* CoVO4 in C2/m, (100) face, 5.5 Å slab: DFT-LDA work function 7.34 eV
* Y3Pt2Ni in P4/mmm, Cu substituting for Ni, 11.1% Cu: DFT (r2SCAN) lattice constant a 3.459 Å, lattice constant c 10.31 Å
* WC-type RuB, cadmium atom occupying a ruthenium lattice site (Cd_Ru), 1 in every 18 substituted: DFT (r2SCAN) substitution energy 4.33 eV
* Rh4Pt in I4/m, (001) face, 7.6 Å slab: DFT (PBEsol) surface energy 2.74 J/m2